Calculated properties

Compound  Symmetry  Case  Theory  Remark  Result
ordered In₀.₅Ga₀.₅As  -  Ga knock-on, CuAu-ordered zinc blende structure, bonded to 4 As, 144-atom cell at 0 K, kicked along [-0.75 1 0.93], 65° from pointing at a bonded neighbour, on a line that passes 2.0 Å from the In atom 3.6 Å ahead, one trajectory after a recoil of 8.29 eV  DFT-r2SCAN  not checked against measurements  potential energy over the perfect crystal's (at the trajectory's highest frame) 7.15 eV
Sb2Te3  -  recoiling Te atom, tetradymite structure, bonded to 6 Sb, 140-atom cell at 0 K, at r2SCAN+rVV10's lattice, kicked along [-0.35 1 -0.65 0.03], 36° from pointing at a bonded neighbour, on a line that passes 0.9 Å from the Te atom 4.2 Å ahead, one trajectory after a recoil of 10.9 eV  r2SCAN molecular dynamics  -  potential energy over the perfect crystal's (at 880.35 fs) 4.07 eV; potential energy over the perfect crystal's (at 1322.85 fs) 3.22 eV
N₂OSi₂  -  N knock-on, sinoite structure, axes c < b < a, bonded to 3 Si, 200-atom cell at 0 K, kicked about 3° off the line of one of its bonds, away from that neighbour, 60° from pointing at a bonded neighbour, 14° from the c axis, on a line that passes 1.1 Å from the N atom 2.5 Å ahead, one trajectory after a recoil of 15.7 eV  HSE06 on r2SCAN geometries  not checked against measurements  potential energy over the perfect crystal's (at the trajectory's highest frame) 12.78 eV
cubic BN  F-43m, cubic  B knock-on, bonded to 4 N, 184-atom cell at 0 K, kicked about 3° off [100], 53° from pointing at a bonded neighbour, on a line that passes 0.2 Å from the B atom 3.6 Å ahead, one trajectory after a recoil of 35.7 eV  PBEsol on r2SCAN geometries  not checked against measurements  potential energy over the perfect crystal's (at the trajectory's highest frame) 26.72 eV
cubic GaP  F-43m, cubic  Ga knock-on, bonded to 4 P, 144-atom cell at 0 K, kicked along [-1 0.15 0.55], 46° from pointing at a bonded neighbour, on a line that passes 1.1 Å from the P atom 4.4 Å ahead, one trajectory after a recoil of 27.1 eV  PBEsol on r2SCAN geometries  not checked against measurements  potential energy over the perfect crystal's (at the trajectory's highest frame) 17.08 eV
hexagonal GaN  P6₃mc, hexagonal  N knock-on, wurtzite structure, bonded to 4 Ga, 192-atom cell at 0 K, kicked about 3° off the line of one of its bonds, away from that neighbour, 68° from pointing at a bonded neighbour, 107° from the c axis, on a line that passes 1.4 Å from the N atom 4.3 Å ahead, one trajectory after a recoil of 17.2 eV  PBEsol on r2SCAN geometries  not checked against measurements  potential energy over the perfect crystal's (at the trajectory's highest frame) 12.95 eV
HfO₂  -  O knock-on, monoclinic baddeleyite structure, axes a < b < c, β = 99°, bonded to 3 Hf, 192-atom cell at 0 K, kicked along [1 -0.98 0.34], 17° from pointing at a bonded neighbour, on a line that passes 0.6 Å from the Hf atom 2.0 Å ahead, one trajectory after a recoil of 42.8 eV  r2SCAN molecular dynamics  the pseudopotentials are a few % off in the closest collision  potential energy over the perfect crystal's (at 27.67 fs) 21.86 eV; potential energy over the perfect crystal's (at 41.05 fs) 18.09 eV; potential energy over the perfect crystal's (at 62.67 fs) 25.34 eV; potential energy over the perfect crystal's (at 94.01 fs) 25.69 eV; potential energy over the perfect crystal's (at 140.43 fs) 23.26 eV; potential energy over the perfect crystal's (at 208.37 fs) 18.91 eV
cubic GaSb  F-43m, cubic  Ga knock-on, bonded to 4 Sb, 144-atom cell at 0 K, kicked about 3° off [110], 38° from pointing at a bonded neighbour, on a line that passes 0.2 Å from the Ga atom 4.3 Å ahead, one trajectory after a recoil of 8.29 eV  PBEsol on r2SCAN geometries  not checked against measurements  potential energy over the perfect crystal's (at the trajectory's highest frame) 6.11 eV
S₂W  -  W knock-on, 2H polytype, bonded to 6 S, 150-atom cell at 0 K, at r2SCAN+rVV10's lattice, kicked along [1 -0.71 -0.29 -0.73], 24° from pointing at a bonded neighbour, on a line that passes 1.0 Å from the S atom 2.2 Å ahead, one trajectory after a recoil of 18.8 eV  DFT-r2SCAN  not checked against measurements  potential energy over the perfect crystal's (at the trajectory's highest frame) 15.98 eV
Se₂W  -  Se knock-on, 2H polytype, bonded to 3 W, 168-atom cell at 0 K, at r2SCAN+rVV10's lattice, kicked about 3° off [11-20], 47° from pointing at a bonded neighbour, on a line that passes 0.2 Å from the Se atom 3.3 Å ahead, one trajectory after a recoil of 29.7 eV  HSE06 on r2SCAN geometries  not checked against measurements  potential energy over the perfect crystal's (at the trajectory's highest frame) 24.69 eV
SiC  P63mc  recoiling C atom, 4H polytype, on one of the polytype's inequivalent sites, bonded to 4 Si, 192-atom cell at 0 K, kicked along [0.01 0.04 -0.05 1], 69° from pointing at a bonded neighbour, on a line that passes 0.1 Å from the Si atom 3.1 Å ahead, one trajectory after a recoil of 67.5 eV  r2SCAN molecular dynamics  -  potential energy over the perfect crystal's (at 269.81 fs) 23.17 eV; potential energy over the perfect crystal's (at 405.25 fs) 18.97 eV; potential energy over the perfect crystal's (at 609.22 fs) 14.21 eV
AlF₃  -  Al knock-on, α-AlF3 structure, bonded to 6 F, 176-atom cell at 0 K, kicked along [-0.28 1 -0.72 -0.28], 24° from pointing at a bonded neighbour, on a line that passes 0.8 Å from the F atom 1.6 Å ahead, one trajectory after a recoil of 74 eV  r2SCAN molecular dynamics  -  potential energy over the perfect crystal's (at 404.85 fs) 23.38 eV